{"formula": "HfTi2B4", "sg": "Immm", "xc": "r2SCAN meta-GGA", "E_form [eV atom⁻¹]": -0.97}
{"formula": "YAcBr6", "sg": "#174", "xc": "r²SCAN+rVV10", "net spin moment [μB per atom]": 0.00}
{"formula": "NaLaGeSe4", "sg": "#4", "xc": "r2SCAN meta-GGA", "computed band gap [eV]": 2.06}
{"formula": "Bi2O2S", "sg": "#58", "xc": "an optimally tuned hybrid with spin-orbit coupling", "computed band gap [eV]": 1.26}